Calculated properties

Crystal, Space group, Method, Remark, Result
La2Ir4ZnGe3, "P-4m2, #115", r²SCAN, -, L* (CIELAB colour) 77; colour parameter a* -2; CIELAB b* 5; C* (CIELAB color) 5
Ni5ZnP, P4/mmm, r²SCAN, "metallic, and in good metals electrons carry most of the heat", Pugh ratio (K/G) 2.37; longitudinal sound velocity v_L 6.16 km/s; S-wave velocity V_S 3.20 km/s; average sound velocity 3.58 km/s; Θ_D 476 K; minimal lattice thermal conductivity (k_min) 1.4 W/m-K
SrSi(PO4)2, "C2/m, #12", r²SCAN, -, electron effective mass at 17° from the a axis 0.56 m0; effective mass of electrons in the plane perpendicular to that direction 0.50 m0
Ba3Pt2InO9, "P6_3/mmc, #194", HSE06, -, largest unsigned sphere-projected magnetic moment among platinum sites 0.16 μ_B
MgNiRuGa, Pmmm, r²SCAN, -, formation energy from the elements -0.3 eV/atom
Ba7In3N2, "Cmmm, #65", r²SCAN, -, nearest-neighbour bond length d(Ba–N) 2.48 Å; shortest In–In bond length 3.37 Å; nearest-neighbour bond length d(Ba–In) 3.72 Å
BaAu2ZnSn, "I-4m2, #119", r²SCAN, -, electronic density of states at the Fermi level N(E_F) 0.42 per eV per atom
Li4Y3PuSe8, "R-3m, #166", r²SCAN, -, ΔE_hull 1 meV/atom; atomization energy per atom 4.54 eV/atom; crystallographic density D_x 5.16 g/cm3; formation enthalpy with spin-orbit coupling -1.903 eV/atom
Dion–Jacobson rubidium calcium niobate, -, r²SCAN, -, magnitude of e²qQ/h at the Ca site 0.996 MHz; highest pure quadrupole resonance frequency of calcium 0.213 MHz
Mg3NiRh2Sn3, "P-62m, #189", r²SCAN, -, R(450 nm) 44 %; R(550 nm) 45 %; R(633 nm) 61 %; R(650 nm) 63 %
ZrS2Br12, "R-3m, #166", r2SCAN+rVV10 shifted to the HSE06 gap, -, long-wavelength refractive index 2.24; high-frequency relative permittivity 5.00; index of refraction at 589 nm 2.51; birefringence in the long-wavelength limit 0.350; optical anisotropy Δn (589 nm) 0.501; photon energy hν at the 1 per micron onset of direct absorption 2.79 eV
Ti2Mn5AlB2, "P4/mbm, #127", r²SCAN, -, mean net atomic charge of Ti from Bader analysis 1.35 e; mean net atomic charge of Mn from Bader analysis -0.24 e; mean net atomic charge of Al from Bader analysis 0.77 e; mean net atomic charge of B from Bader analysis -1.14 e